cubic Cd4AgP11 [F-43m] | r2SCAN | modulus of rigidity: 23 GPa | Young's modulus E: 61 GPa
tetragonal SnZnO2 [P4_2/m] | r2SCAN+rVV10 | modulus of rigidity: 21 GPa | Young's modulus E: 56 GPa
triclinic Ta4Cu2O11 [P1] | r2SCAN+U | modulus of rigidity: 84.7 GPa | Young's modulus E: 222 GPa
VO2(B) [C2/m] | r2SCAN | modulus of rigidity: 65 GPa | Young's modulus E: 173 GPa
rhombohedral BeZnSiO4 [R-3] | r2SCAN | modulus of rigidity: 59 GPa | Young's modulus E: 156 GPa
Tl2SrPbSi2Te6 [P-31c] | r2SCAN+rVV10 | modulus of rigidity: 10 GPa | Young's modulus E: 27 GPa
DyMgSn [I4/mmm] | r2SCAN | modulus of rigidity: 43 GPa | Young's modulus E: 104 GPa
cubic ordered Ga0.75Al0.25P [P-43m] | r2SCAN | modulus of rigidity: 56 GPa | Young's modulus E: 139 GPa
triclinic Mo5Cu4O17 [P-1] | r2SCAN | modulus of rigidity: 33 GPa | Young's modulus E: 88 GPa
monoclinic Sc6C2O2N [C2/m] | r2SCAN | modulus of rigidity: 108 GPa | Young's modulus E: 259 GPa
tetragonal InCdAgSiP2S2 [P-42_1m] | r2SCAN | modulus of rigidity: 24 GPa | Young's modulus E: 63 GPa
rhombohedral MgTe [R-3m] | r2SCAN+rVV10 | modulus of rigidity: 27 GPa | Young's modulus E: 69 GPa
monoclinic InYCaSrTe4 [P2/m] | r2SCAN | modulus of rigidity: 21 GPa | Young's modulus E: 53 GPa
rhombohedral CClF3 [R3m] | r2SCAN+rVV10 | modulus of rigidity: 5 GPa | Young's modulus E: 12 GPa
orthorhombic Sn2O [Imma] | r2SCAN | modulus of rigidity: 12 GPa | Young's modulus E: 30 GPa
orthorhombic Pd2Se2S [Pmmn] | r2SCAN+rVV10 | modulus of rigidity: 15 GPa | Young's modulus E: 40 GPa
triclinic CoFe2P6 [P-1] | r2SCAN | modulus of rigidity: 154 GPa | Young's modulus E: 360 GPa
hexagonal Sc2Nd3Ge3 [P6_3/mcm] | PBEsol | modulus of rigidity: 39 GPa | Young's modulus E: 98 GPa
hexagonal InIr2Sb [P-6m2] | r2SCAN | modulus of rigidity: 57 GPa | Young's modulus E: 153 GPa
TlAuGeTe3 [I422] | r2SCAN | modulus of rigidity: 8 GPa | Young's modulus E: 21 GPa
TaWCN [Pmm2] | r2SCAN | modulus of rigidity: 273 GPa | Young's modulus E: 661 GPa
In4TeSe2 [Pnnm] | r2SCAN+rVV10 | modulus of rigidity: 18 GPa | Young's modulus E: 46 GPa
orthorhombic Ga2Cd3As2Se2S [Pmn2_1] | r2SCAN | modulus of rigidity: 25 GPa | Young's modulus E: 65 GPa
monoclinic Ta7Cu6LuO22 [C2] | PBEsol | modulus of rigidity: 58 GPa | Young's modulus E: 156 GPa
orthorhombic CoAsTe [Pbca] | r2SCAN+rVV10 | modulus of rigidity: 91 GPa | Young's modulus E: 218 GPa
triclinic Mo8O15N [P1] | r2SCAN | modulus of rigidity: 130 GPa | Young's modulus E: 336 GPa
NiBe2Al4 [Cmcm] | PBEsol | modulus of rigidity: 63 GPa | Young's modulus E: 160 GPa
L21 SnTiFe2 | r2SCAN+rVV10 | modulus of rigidity: 78 GPa | Young's modulus E: 196 GPa
trigonal Al3TiHf4C7 [P3m1] | r2SCAN | modulus of rigidity: 171 GPa | Young's modulus E: 405 GPa
tetragonal Pt2Na4O [I4/mmm] | r2SCAN | modulus of rigidity: 34 GPa | Young's modulus E: 89 GPa
orthorhombic ordered Ta0.25Nb0.75C [Cmmm] | PBEsol | modulus of rigidity: 221 GPa | Young's modulus E: 542 GPa
orthorhombic IrOs2Sc3Ge2B [Amm2] | r2SCAN | modulus of rigidity: 114 GPa | Young's modulus E: 283 GPa